When CrB-type VB (-2.25% uniaxial strain along [100]) is calculated with r2SCAN, the longest B bond length in the first coordination shell is 1.793 Å and the mean transverse normal strain is 0.447 %.
When FeB-type MnB (Pnma) (+0.75% uniaxial strain along [010]) is calculated with PBEsol, the longest B bond length in the first coordination shell is 1.807 Å and the mean transverse normal strain is -0.202 %.
When Fe$_2$CoNiB$_4$ (Amm2) (-1% biaxial strain in the (010) plane) is calculated with PBEsol, the longest B bond length in the first coordination shell is 2.142 Å and the (010) out-of-plane strain is 1.149 %.
We ran r2SCAN on Cr2B (Fddd) (+1.2% biaxial strain in the (001) plane) and found that its longest B bond length in the first coordination shell is 2.209 Å and its (001) out-of-plane strain is -0.638 %.
We ran PBEsol on MnV5B8 (C2) (-0.5% biaxial strain in the (100) plane) and found that its longest B bond length in the first coordination shell is 1.752 Å and its (100) out-of-plane strain is 0.128 %.
We ran HSE06 on In2Al2BP5 (Cm) (+2.4% biaxial strain in the (010) plane) and found that its longest B bond length in the first coordination shell is 2.190 Å and its (010) out-of-plane strain is -1.360 %.